DFT results

According to GGA-PBEsol, ordered SnCd0.5Hg0.5S2 (P2/m, monoclinic) (remark: doubtful: the cell and its end members may not have kept one structure) has a mixing enthalpy with respect to P-3m1 SnHgS2 and P-3m1 SnCdS2 of 124.6 meV/atom.